beta-Ta₂N
functional: PBEsol + SOC
(1/ρ)(dρ/dT) at room temperature: 0.37 % per K
77 K resistivity: 4.7 micro-ohm cm
lowest 8 nm nanowire resistivity among the three axes at room temperature: 28 micro-ohm cm
current-weighted MFP at room temperature: 5.7 nm
τ_Drude (300 K): 11 fs
electronic part of the thermal conductivity at room temperature derived from the electrical resistivity via the W–F law: 25 W m⁻¹ K⁻¹

LaB₆ (Pm3̄m)
functional: r²SCAN
(1/ρ)(dρ/dT) at room temperature: 0.45 % per K
77 K resistivity: 0.99 micro-ohm cm
lowest 8 nm nanowire resistivity among the three axes at room temperature: 30 micro-ohm cm
current-weighted MFP at room temperature: 24 nm
τ_Drude (300 K): 22 fs
electronic part of the thermal conductivity at room temperature derived from the electrical resistivity via the W–F law: 100 W m⁻¹ K⁻¹